[rev-vdW-DF2] the reaction ZrCl4* → ZrCl3* + Cl* on Si-terminated ZrSi2(021) (axes c < a < b) (remark: the barrier may be too low, as DFT didn't follow the whole path): Zr-Cl distance in the transition state (breaking bond) = 3.19 Å, magnitude of the transition state's imaginary frequency (rigid slab) = 18 cm-1, net Bader charge on the adsorbate in the transition state = -0.63 e, zero-point correction to the forward barrier = -0.01 eV